r2SCAN+rVV10 gives the reaction [C5H7O2]* + Hf(MeCp)2Me2 → Me* + [C5H7O2]Hf(MeCp)2Me (Hf(MeCp)2Me2 = dimethylbis(methylcyclopentadienyl)hafnium) at a full inhibitor layer of acetylacetone (enol) (bound by Hacac + NH2* → C5H7O2* + NH3; 3.4 per nm²) on a-Si3N4 with 4.3 NH2/nm² and 4.3 NH/nm² (1.16 nm² cell) (remark: not checked against measurements; from a constrained structure, not a true saddle; its edge-sharing tetrahedra may be unusually reactive; one patch of a glass that a learned potential made; the slab has a lower form) a transition-state energy (relative to the separated reactants) of 3.52 eV and an activation barrier (from the adsorbed state) of 4.28 eV.